Computed values

When rocksalt MgO (biaxially strained (001) film, ε = +1%, space group I4/mmm, pseudo-cubic frame with a ≤ b) is calculated with PBEsol on r²SCAN+rVV10 geometries (remark: this method missed its lab check), the optical permittivity along a is 3.18, the optical permittivity along b is 3.18 and the optical permittivity along c is 3.14.
We ran PBEsol on r²SCAN+rVV10 geometries on Sr-site co-substituted SrTiO3 perovskite (1 La + 1 Na, 4-f.u. cell) (lowest-energy configuration found, zero stress, space group P1, pseudocubic axes with a ≤ b ≤ c) (remark: this method missed its lab check; its symmetry isn't settled) and found that its optical permittivity along a is 6.36, its optical permittivity along b is 6.33 and its optical permittivity along c is 6.29.
We ran GGA-PBEsol on rutile TiO2 with 1 Al for Ti and 1 Ta for Ti in 8 formula units (lowest arrangement found, (101) film clamped to the lattice of RuO2, space group P1, the ideal rutile cell's axes) (remark: the same calculation in PBEsol on the r2SCAN+rVV10 structure missed its lab check; for one orientation of the dopants) and found that its optical permittivity along a is 6.65, its optical permittivity along b is 6.44 and its optical permittivity along c is 7.48.
When LaErO3 perovskite (Pnma (No. 62), unstressed, pseudo-cubic axes ordered a ≤ b ≤ c) is calculated with GGA-PBEsol (remark: the same calculation in PBEsol on the r2SCAN+rVV10 structure missed its lab check), the optical permittivity along a is 4.74, the optical permittivity along b is 4.74 and the optical permittivity along c is 4.50.
When perovskite BaSnO3 ((001) film at +3% biaxial strain, space group Fmmm, pseudocubic axes a ≤ b) is calculated with GGA-PBEsol (remark: the same calculation in PBEsol on the r2SCAN+rVV10 structure missed its lab check; its symmetry isn't settled; the gap is narrow, which makes responses unsure), the optical permittivity along a is 5.39, the optical permittivity along b is 5.42 and the optical permittivity along c is 5.28.
When Ruddlesden-Popper Sr4Ti3O10 ((001) film clamped to the lattice of SrRuO3, space group I4/mmm, the ideal Ruddlesden-Popper cell's axes a ≤ b) is calculated with PBEsol on r²SCAN+rVV10 geometries (remark: this method missed its lab check), the optical permittivity along a is 5.74, the optical permittivity along b is 5.74 and the optical permittivity along c is 5.52.
When rutile-type TiO2 ((111) layer, +0.5% equibiaxial strain, C2 space group, rutile aristotype axes a ≤ b) is calculated with GGA-PBEsol (remark: the same calculation in PBEsol on the r2SCAN+rVV10 structure missed its lab check; its symmetry isn't settled), the optical permittivity along a is 7.18, the optical permittivity along b is 7.18 and the optical permittivity along c is 8.76.
When (Ta, N) co-doped anatase TiO2 (2 Ta_Ti + 2 N_O in 8 f.u.) (energetically preferred among sampled configurations, mechanically free, P2221 structure, axes a ≤ b of the anatase parent cell) is calculated with GGA-PBEsol (remark: the same calculation in PBEsol on the r2SCAN+rVV10 structure missed its lab check), the optical permittivity along a is 7.13, the optical permittivity along b is 7.13 and the optical permittivity along c is 6.66.
When In-doped SrTiO3 perovskite with 1 In on Ti sites and 1 interstitial hydrogen per 4 f.u. (lowest-energy configuration found, zero stress, space group P1, pseudocubic axes with a ≤ b ≤ c) is calculated with LDA (remark: the same calculation in PBEsol on the r2SCAN+rVV10 structure missed its lab check), the optical permittivity along a is 5.49, the optical permittivity along b is 5.12 and the optical permittivity along c is 5.13.
When Sc-doped anatase TiO2 with 2 Sc substituting for Ti and 1 oxygen vacancy per 8 formula units (energetically preferred among sampled configurations, mechanically free, P1 structure, axes a ≤ b of the anatase parent cell) is calculated with GGA-PBEsol (remark: the same calculation in PBEsol on the r2SCAN+rVV10 structure missed its lab check; the anatase cell is probably only metastable; the anatase cell is partly reconstructed), the optical permittivity along a is 5.49, the optical permittivity along b is 5.29 and the optical permittivity along c is 5.52.
When Hf-doped Sr4Ti3O10 (Ruddlesden-Popper phase, 1 Ti replaced per 2 formula units) (stress-free C2/m crystal, undistorted RP cell directions, a no longer than b) is calculated with GGA-PBEsol (remark: the same calculation in PBEsol on the r2SCAN+rVV10 structure missed its lab check), the optical permittivity along a is 5.44, the optical permittivity along b is 5.44 and the optical permittivity along c is 5.29.
We ran LDA on CaTiO3 perovskite (2 Al_Ti + 1 O vacancy per 8 f.u.) (lowest-energy configuration found, zero stress, space group P1, pseudocubic axes with a ≤ b ≤ c) (remark: the same calculation in PBEsol on the r2SCAN+rVV10 structure missed its lab check) and found that its optical permittivity along a is 5.48, its optical permittivity along b is 5.52 and its optical permittivity along c is 5.63.
When rutile TiO2 with 1 Ti replaced by Be and 2 by Ta in a supercell of 8 formula units (lowest in energy of the arrangements tried, relaxed to σij = 0, Cm space group, indexed on the ideal rutile cell with a ≤ b) is calculated with GGA-PBEsol (remark: the same calculation in PBEsol on the r2SCAN+rVV10 structure missed its lab check; the rutile cell is partly reconstructed), the optical permittivity along a is 5.92, the optical permittivity along b is 6.18 and the optical permittivity along c is 6.75.
When rutile TiO2 with 5 Hf for Ti in 8 formula units (one quasi-random cell, stress-free, space group Imm2, the ideal rutile cell's axes a ≤ b) is calculated with LDA (remark: the same calculation in PBEsol on the r2SCAN+rVV10 structure missed its lab check), the optical permittivity along a is 5.38, the optical permittivity along b is 5.38 and the optical permittivity along c is 6.23.
When TiO2:Sn (rutile, 5 Sn_Ti in 8 f.u.) (one special quasirandom structure, stress-free, Imm2 symmetry, parent rutile axes with a ≤ b) is calculated with PBEsol on r²SCAN+rVV10 geometries (remark: this method missed its lab check), the optical permittivity along a is 5.19, the optical permittivity along b is 5.19 and the optical permittivity along c is 6.00.
We ran PBEsol on r²SCAN+rVV10 geometries on NaCl-type MgO with 1 Be substituted for Mg per 16 formula units ((111) film at +1% biaxial strain, space group Cm, pseudocubic axes a ≤ b ≤ c) (remark: this method missed its lab check) and found that its optical permittivity along a is 3.19, its optical permittivity along b is 3.20 and its optical permittivity along c is 3.20.
When (Sr, F) co-doped anatase TiO2 (1 Sr_Ti + 2 F_O in 8 f.u.) (most stable ordering identified (P-42m), optimized at zero stress, undistorted anatase axes labeled so that a ≤ b) is calculated with PBEsol on r²SCAN+rVV10 geometries (remark: this method missed its lab check), the optical permittivity along a is 5.54, the optical permittivity along b is 5.54 and the optical permittivity along c is 5.27.
When a periodic stack of TiO2 and ZrO2 (001) layers sharing one rutile lattice (layers alternately 3 and 3 cation planes thick, stress-free, space group Amm2, a ≤ b in the ideal rutile setting) is calculated with GGA-PBEsol (remark: the same calculation in PBEsol on the r2SCAN+rVV10 structure missed its lab check), the optical permittivity along a is 5.85, the optical permittivity along b is 5.85 and the optical permittivity along c is 6.74.
We ran GGA-PBEsol on rutile-type TiO2 ((110) film strained 25% of the way to the lattice of IrO2, space group Cmm2, the ideal rutile cell's axes a ≤ b) (remark: the same calculation in PBEsol on the r2SCAN+rVV10 structure missed its lab check) and found that its optical permittivity along a is 7.39, its optical permittivity along b is 7.39 and its optical permittivity along c is 8.49.
We ran PBEsol on r²SCAN+rVV10 geometries on rutile TiO2 with 1 Zr for Ti in 8 formula units ((110) film clamped to the lattice of MoO2, space group Cm, the ideal rutile cell's axes a ≤ b) (remark: this method missed its lab check; for one orientation of the dopants) and found that its optical permittivity along a is 6.17, its optical permittivity along b is 6.17 and its optical permittivity along c is 7.71.
We ran LDA on TiO2:Si (rutile, 1 Si_Ti in 8 f.u.) (film orientation: (110), biaxial strain: 0%, space group: C2/m, axes: ideal rutile cell with a ≤ b) (remark: the same calculation in PBEsol on the r2SCAN+rVV10 structure missed its lab check; for one orientation of the dopants) and found that its optical permittivity along a is 6.79, its optical permittivity along b is 6.79 and its optical permittivity along c is 8.08.
We ran PBEsol on r²SCAN+rVV10 geometries on NaCl-type MgO with 4 Ca substituted for Mg per 16 formula units (stress-free P1 structure, one SQS configuration, axes of the pseudocubic cell with a ≤ b ≤ c) (remark: this method missed its lab check) and found that its optical permittivity along a is 3.44, its optical permittivity along b is 3.44 and its optical permittivity along c is 3.47.
When rutile TiO2 with 4 Ti replaced by Sc and 4 by Ta in a supercell of 8 formula units (lowest-energy configuration found, zero stress, space group P-421m, axes of the ideal rutile cell with a ≤ b) is calculated with GGA-PBEsol (remark: the same calculation in PBEsol on the r2SCAN+rVV10 structure missed its lab check), the optical permittivity along a is 5.17, the optical permittivity along b is 5.17 and the optical permittivity along c is 5.62.
We ran GGA-PBEsol on a (111)-stacked superlattice of perovskite-structured SrTiO3 and LaAlO3 (3/1 periodicity in cation planes, stress-free cell, space group P1, pseudocubic frame with a ≤ b ≤ c) (remark: the same calculation in PBEsol on the r2SCAN+rVV10 structure missed its lab check) and found that its optical permittivity along a is 5.63, its optical permittivity along b is 5.67 and its optical permittivity along c is 5.69.